Calculated properties

Calculations on Lu on Hf's site next to Y on Hf's site in monoclinic HfO2 (P21/c) (charge -1, spin 1/2, about C1 symmetry, nucleus: O with 2 Hf at 2.00 to 2.09 Å and 1 Lu at 2.16 Å, 2.78 Å from the atom with the most spin) with r²SCAN on HSE06 geometries (remark: this charge is never the stable one; in a test radical the isotropic part was over 25% off the all-electron value) yield an isotropic ¹⁷O hyperfine constant A_iso of -11.1 MHz and an electron–nuclear dipolar coupling constant T for ¹⁷O (A∥ = A_iso + 2T) of -8.90 MHz.